First-principles data

Task: estimate the r²SCAN result for ordered Ga0.2Al0.8N in Immm, #71 (uniaxially strained by +3% along [010], zero transverse strain).
Answer: strain energy per atom 9.240 meV per atom and σ (uniaxial, tension positive) 11.30 GPa

Q: What does HSE06 give for Li4SrSb2 in R-3m?
A: The volume is 23 Å3/atom.

Task: estimate the r²SCAN result for ordered Hf0.5Ti0.5SiO4 in C222, #21 (-1.5% strain applied along the [010] axis).
Answer: theoretical minimum direct band gap 2.813 eV

Task: estimate the WC result for Ta5V in Cmmm, #65 (+2.25% biaxial strain in (010), no Poisson relaxation).
Answer: theoretical energy gap 0.0 eV

Q: What does r²SCAN+D4 give for Hg3ZnTe4 in Amm2?
A: The volume is 33 Å3/atom.

Q: What does r²SCAN give for AgInSn2 in P4/mmm, #123?
A: The density of states within about 0.2 eV of the Fermi energy is 0.402 states/eV per atom and the Fermi velocity averaged over the Fermi surface is 9.729 10⁵ m/s.

Task: estimate the HSE06 result for RuV2 in P4/mmm, #123.
Answer: volume 13 Å3/atom

Q: What does LAK give for AlAu2Cu in P4/mmm, #123?
A: The ΔEf is -0.2 eV/atom.